Simulation summary

B4 Ca2 Rh3 Ru3 (space group P6/mmm) by r²SCAN (remark: the magnetic order is undecided) => net magnetization 0.10 μB/atom